Simulation summary

When the V(S)⁰ defect (site 2 of 4) in TaMoS₄ in R3m (24-atom supercell, referenced to the pure elements) is calculated with MS0 (remark: doubtful: it includes the strain energy of another functional's geometry), the energy of formation is 2.49 eV.
We ran PET-OMat-S (machine-learned potential) on the V(Ge)⁰ defect in GeSi₅ in P2 (supercell of 48 atoms, under germanium-rich conditions) and found that its energy of formation is 3.52 eV.
We ran r2SCAN+rVV10 on Sc₂Ni₃Zn in P6₃/mmc and found that its mean atomic volume is 13.9 Å³ per atom.
We ran r²SCAN on the Cd(In) defect (site 1 of 2) in Sc₁₂CuIn₃ in P4/mmm (sublattice concentration 1/6) and found that its DOS within ~0.4 eV of EF is 0.958 states/eV per atom, its M_tot per cell is 11.07 Bohr magnetons and its highest spin magnetic moment among all atomic sites is 0.519 Bohr magnetons.